Calculated properties

Crystal  Symmetry  System  Functional  Remark  Highest-frequency Γ mode without LO–TO splitting [cm-1]
cubic NbTa3C4  Pm-3m  +2.4% biaxial strain in the (001) plane, other dimensions held  SevenNet-l3i5 (machine-learned potential)  without LO-TO splitting  519